{"formula": "(001) intermetallic Sr5Sn2 surface", "sg": "No. 15", "case": "4.2 Å thick film", "xc": "GGA-PBEsol", "E_vac − E_CBM [eV]": 2.20}